Simulation summary

Q: What does r²SCAN+rVV10 with HSE06 band edges give for a SnF₃ (110)/InAs (110) stack, fit 2?
A: The ΔE_v (SnF₃ relative to InAs) is -2.85 eV and the ΔE_c (SnF₃ relative to InAs) is 0.832 eV.